Calculated properties

formula & space group & system & theory & remark & work function φ [eV] \\
\hline
Ti$_3$Zn$_2$Ga(110) surface & P4/mmm, No. 123 & 4.0 Å thick film & r2SCAN meta-GGA & - & 3.8 \\
MnGe2 & I4/mcm & (100) surface, 11.7 Å film & HSE06 hybrid DFT & - & 4.5 \\
Al$_5$S$_8$(001) surface & F$\bar{4}$3m, No. 216 & 14.7 Å thick film & HSE06 hybrid DFT & - & 6.2 \\
Pd$_4$AgSn(100) surface & C2/m, No. 12 & 12.6 Å thick film & r2SCAN+D3(BJ) & - & 4.4 \\
PtPdSi$_4$(11$\bar{2}$0) surface & R$\bar{3}$m, No. 166 & 4.1 Å thick film & GGA-PBEsol & - & 4.6 \\
PdNi$_5$(11$\bar{2}$0) surface & P$\bar{6}$m2, No. 187 & 5.1 Å thick film & N12 & - & 4.3 \\
W5Si3-type pentavanadium trisilicide(101) surface & - & 6.3 Å thick film & HSEsol & - & 4.2 \\
In4GeS3 & Pmmn & (100) surface, 13.9 Å film & HSE06 hybrid DFT & doubtful: this k-mesh is coarse for a metal & 3.8 \\